Computed values

* hydrolysis of the Si–O bond in the SiO2 cluster model Si(OH)F2-OSi(OH)3 by H2O in aqueous solution, +3 explicit H2O, pure H2O, associative: ωB97M-V/SMD//B3LYP-D4 (remark: this method missed its lab check) Gibbs energy of the third reaction intermediate (adduct) minus the summed Gibbs energies of the individual reactants at 25 °C 31.3 kJ/mol, TS4 Gibbs energy ΔG referenced to the separate reactants at 25 °C (Si–O bond rupture) 34.1 kJ/mol, free energy of the product complex with respect to the isolated reactants at 25 °C 12.9 kJ/mol
* the aqueous cleavage of the Si-O bond of SiF3-OSiH3 (a cluster model of SiO2) by water (helped by NH4⁺), 3 further explicit waters, etchant at 1 mol/L, associative path: r2SCAN-D4/SMD//B3LYP-D4 (remark: this method missed its lab check) Gibbs energy of the third reaction intermediate (adduct) minus the summed Gibbs energies of the individual reactants at 25 °C 27.3 kJ/mol, TS4 Gibbs energy ΔG referenced to the separate reactants at 25 °C (Si–O bond rupture) 36.6 kJ/mol, free energy of the product complex with respect to the isolated reactants at 25 °C 25.2 kJ/mol
* the aqueous cleavage of the Y-O bond of Y(OH)2(H2O)-OSi(OH)3 (a cluster model of a silicate of Y) by HF2⁻, 3 further explicit waters, etchant at 1 mol/L, a path on which the metal first binds the new group: PBE0-D3(BJ)/SMD//B3LYP-D4 (remark: this method missed its lab check; includes the metal's uptake of water; the metal may hold too few waters; forms with a further bridge, which can be much lower, were left out) ΔG of INT3 vs. separated reactants (bond intact, new ligand other than H2O on the metal, 25 °C) -85.7 kJ/mol, TS4 Gibbs energy ΔG referenced to the separate reactants at 25 °C (Y–O bond rupture) -62.5 kJ/mol, free energy of the product complex with respect to the isolated reactants at 25 °C -71.4 kJ/mol
* aqueous Si–N bond hydrolysis in the silicon nitride model cluster SiF3-N(SiH3)2 with assistance from H2PO4⁻, extra explicit waters: 3, etchant: 1 M, mechanism: associative: LC-ωPBE-D3(BJ)/SMD//B3LYP-D4 (remark: this method missed its lab check) Gibbs energy of the third reaction intermediate (adduct) minus the summed Gibbs energies of the individual reactants at 25 °C -13.5 kJ/mol, G(TS4) − G(separated reactants) for H transfer at 25 °C 11.2 kJ/mol, Gibbs free energy of the fourth intermediate (adduct) relative to the separated reactants at 25 °C 3.0 kJ/mol, free energy of the product complex with respect to the isolated reactants at 25 °C -35.5 kJ/mol
* aqueous reaction Si(NH2)3-NHSi(NH2)3 + HF + H3O⁺ (Si–N cleavage, silicon nitride cluster model), 3 more waters included explicitly, 1 mol dm⁻³ etchant with its components already associated, proceeds associatively: ωB97M-V/C-PCM//B3LYP-D4 (remark: this method missed its lab check) Gibbs energy of the third reaction intermediate (adduct) minus the summed Gibbs energies of the individual reactants at 25 °C -106.2 kJ/mol, G(TS4) − G(separated reactants) for H transfer at 25 °C -100.1 kJ/mol, Gibbs free energy of the fourth intermediate (adduct) relative to the separated reactants at 25 °C -131.2 kJ/mol, free energy ΔG at 25 °C of transition state 5 (transfer of hydrogen) relative to the free reactants -125.5 kJ/mol, G(fifth intermediate, adduct) − G(separated reactants) at 25 °C -173.0 kJ/mol, relative free energy ΔG of the adduct intermediate Int6 at 25 °C with the separated reactants taken as zero -124.0 kJ/mol
* Ti–O scission by 2 HF(aq) in the Ti(OH)3-OTi(OH)3 cluster representing TiO2, 3 additional explicit water molecules, 1 M preassociated etchant, incoming ligand binds to the metal first: ωB97M-V/C-PCM//B3LYP-D4 (remark: this method missed its lab check; includes the metal's uptake of water; the metal may hold too few waters; forms with a further bridge, which can be much lower, were left out) ΔG of INT3 vs. separated reactants (bond intact, new ligand other than H2O on the metal, 25 °C) -71.3 kJ/mol, G(TS4) − G(separated reactants) for H transfer at 25 °C -8.9 kJ/mol, Gibbs energy of the fourth intermediate relative to the separated reactants (with the bond whole and a new group other than water on the metal, 25 °C) -17.9 kJ/mol, G_rel of the 5th TS (Ti-O bond scission, T = 25 °C, referenced to separated reactants) -23.1 kJ/mol, free energy of the product complex with respect to the isolated reactants at 25 °C -41.0 kJ/mol
* aqueous reaction Si(NH2)(OH)2-NH2 + HF + H3O⁺ (Si–N cleavage, silicon nitride cluster model), 3 more waters included explicitly, 1 mol dm⁻³ etchant with its components already associated, proceeds associatively: LC-ωPBE-D3(BJ)/SMD//B3LYP-D4 (remark: this method missed its lab check) Gibbs energy of the third reaction intermediate (adduct) minus the summed Gibbs energies of the individual reactants at 25 °C -101.5 kJ/mol, TS4 Gibbs energy ΔG referenced to the separate reactants at 25 °C (Si–O bond rupture) -84.9 kJ/mol, Gibbs free energy of the fourth intermediate (adduct) relative to the separated reactants at 25 °C -112.1 kJ/mol, Gibbs energy of the fifth transition state relative to the separated reactants (Si-N breaks and H transfer, 25 °C) -59.0 kJ/mol, free energy of the product complex with respect to the isolated reactants at 25 °C -151.2 kJ/mol
* aqueous cleavage of the Si-O bond of SiF3-OSi(CH3)3 (a cluster model of a silylated oxide or low-k film) by acid hydrolysis with H3O⁺, extra explicit waters: 3, etchant: 1 M, mechanism: associative: r2SCAN-D4/SMD//B3LYP-D4 (remark: this method missed its lab check; a structure keeps a stray imaginary mode) Gibbs energy of the third reaction intermediate (adduct) minus the summed Gibbs energies of the individual reactants at 25 °C 49.7 kJ/mol